{"compound": "Mn at the Σ5 (310)[001] symmetric tilt grain boundary in fcc Ir", "system": "one solute atom per 0.94 nm²", "method": "RPBE", "remark": "the same calculation in r2SCAN missed its lab check", "segregation energy at the preferred site with respect to the substitutional position in bulk Ir (negative = exothermic) [eV]": -0.10}
{"compound": "silicon at the coincidence-lattice interface of iridium (111) with the titanium-terminated (111) face of TiN", "system": "one solute atom per 1.02 nm², matched at 16:13 surface cells, rotated by 13.9°, TiN strained by 0.8% and 0.8%", "method": "PBEsol", "remark": "not checked against measurements; an idealized interface, with no sites tried inside the TiN", "segregation energy at the preferred site with respect to the substitutional position in bulk Ir (negative = exothermic) [eV]": -0.08}